DFT results

InGa5As6 (P3m1); PBEsol; lowest optical phonon at the zone centre (negative if imaginary): 33.75 cm⁻¹